Rb2NaCuS2 [C2/c] | r²SCAN | magnetization M: 0.00 μB/atom
Mg(ClO2)2 [P-1] | r2SCAN+rVV10 (remark: without LO-TO splitting) | highest-frequency Γ mode without LO–TO splitting: 929 1/cm
LiBaInAs2 [P2_1/c] | HSE06 | calculated electronic band gap: 1.48 eV
TlLu(SO4)2 [R-3] | r2SCAN+rVV10 (remark: without LO-TO splitting) | highest-frequency Γ mode without LO–TO splitting: 1275 1/cm
LuHBr [R-3m] | r2SCAN+rVV10 | magnetization M: 0.00 μB/atom
ordered In0.5Ga0.25Al0.25P [Pc] | r²SCAN | theoretical density: 4.08 g cm⁻³ | energy relative to competing phases: 11 meV/atom | cohesive energy E_c: 3.59 eV atom⁻¹
VAlB4 [Immm] | r²SCAN | calculated electronic band gap: 0.00 eV
Nd4Ti3O12 [R-3] | r²SCAN (remark: 4f moments left out) | magnetization M: 0.00 μB/atom
AlH3 [Pm-3m] | r²SCAN | formation energy: -0.04 eV atom⁻¹; vs experiment: AlH3 (R-3c): formation enthalpy = -11 kJ/mol
KN3 [C2/m], gap: HSE06, wavelength: 589, thickness: 500 | r2SCAN with independent particles and HSE06's gap, where absorption reaches 1 per μm | photon energy at α = 1 × 10⁴ cm⁻¹: 5.71 eV
Lu2H2OI2 [P3m1] | HSE06 | calculated smallest direct gap: 3.22 eV
ordered HfSe0.4S2.6 [P2_1/m] | HSE06+D3 | formation energy: -1.39 eV atom⁻¹